| Crystal | Theory | Remark | Density (d) [g/cm3] | Young's modulus of elasticity [GPa] | Mean coordination number | Mean bond distance [Å] | Formation energy [eV/atom] |
|---|---|---|---|---|---|---|---|
| melt-quenched amorphous Te-Sb-As (8 at.% Sb and 6 at.% As, balance Te) | r2SCAN+rVV10 | a learned potential made the glass | 5.739 | 19.3 | 2.37 | 2.828 | 0.0975 |